DFT results

- stibnite Sb2S3 (Pnma): sX-LDA theoretical min. direct gap 1.603 eV [lab value: smallest direct gap 1.72 eV (single crystal, optical absorption)]
- PtS2 (P6_3mc): r2SCAN+rVV10 theoretical min. direct gap 1.256 eV
- C10H14O4Pt (P-1): GGA-PBEsol theoretical min. direct gap 2.419 eV
- CaInAlF6 (P312): DD-r2SCANH theoretical min. direct gap 7.159 eV
- C4Si (R3m): GGA-PBEsol theoretical min. direct gap 2.931 eV
- KNbI5Cl (P1): GGA-PBEsol theoretical min. direct gap 0.704 eV
- CH3N3O2S (P-1), under 0.5 GPa: HSE06+D3(BJ) theoretical min. direct gap 5.860 eV
- TlAsP2Te6 (P2_1): HSE06 hybrid DFT theoretical min. direct gap 0.942 eV
- GeSb6S10 (R-3m), (0001) biaxial strain, ε = +3%: HSE06 hybrid DFT theoretical min. direct gap 0.757 eV
- Mg2ZrSnO6 (R3): HLE17 theoretical min. direct gap 4.601 eV
- SnIBr2 (C2/m), -3% biaxial strain in the (001) plane, other dimensions held: GW (G0W0@r2SCAN) theoretical min. direct gap 4.260 eV
- C2I4O2Pt2 (C2/c), -2.25% biaxial strain in (001), no Poisson relaxation: HSE06+D3(BJ) theoretical min. direct gap 2.615 eV
- Sc3In2Ga2N7 (R3m): HSE06 hybrid DFT theoretical min. direct gap 3.197 eV
- CaBi2HfO6 (R3), under 8 GPa: WC theoretical min. direct gap 3.214 eV
- C13H11Br2N2Sb (Cm), under 4 GPa: HSE06 hybrid DFT theoretical min. direct gap 2.919 eV
- C4H8N3O4As (P1), on the lattice of C4H8N3O4P: PBEsol+D3(BJ) theoretical min. direct gap 3.540 eV